{"compound": "HgZn₄S₂Te₃", "space_group": "Cm", "method": "HSE06", "lattice constant a [Å]": 13.98, "lattice constant b [Å]": 4.193, "lattice constant c [Å]": 10.29, "density [g/cm³]": 5.782, "mean distance to the nearest neighbour [Å]": 2.475, "β of the conventional cell [°]": 120.0}
{"compound": "open-framework Si (Si24)", "system": "substitutional Ni (site 1 of 3), site fraction 1/36", "method": "r2SCAN", "lattice constant a [Å]": 3.776, "lattice constant b [Å]": 10.74, "lattice constant c [Å]": 12.71, "mean distance from the doped site to its 4 nearest neighbours [Å]": 2.271, "change in volume per atom [%]": -0.986}